First-principles data

Calculations on holes in beta-ZrSi (space group Cmcm) with HSE06+SOC yield a thermopower at 900 K for a doping level of 1e+18 cm⁻³ of -30 μV K⁻¹, a thermopower at 900 K for a doping level of 1e+19 cm⁻³ of -30 μV K⁻¹, a thermopower at 900 K for a doping level of 1e+20 cm⁻³ of -30 μV K⁻¹ and a thermopower at 900 K for a doping level of 1e+21 cm⁻³ of -28 μV K⁻¹.
Calculations on free carriers (electrons) in Ru2Si3 (space group Pbcn) with r²SCAN+SOC (remark: The undoped crystal's own electrons and holes change the coefficient by 10 μV/K or more up to 10¹⁸ per cm³ at 600 K and up to 10¹⁹ at 900 K, and the second set's often at heavier doping and lower temperature too. Those values, of which some even have their sign reversed, hang on the gap, and on giving electrons and holes the same relaxation time. HSE06 gives these bands a gap of 1.08 eV) yield a thermopower at 900 K for a doping level of 1e+18 cm⁻³ of 65 μV K⁻¹, a thermopower at 900 K for a doping level of 1e+19 cm⁻³ of -423 μV K⁻¹, a thermopower at 900 K for a doping level of 1e+20 cm⁻³ of -300 μV K⁻¹ and a thermopower at 900 K for a doping level of 1e+21 cm⁻³ of -117 μV K⁻¹.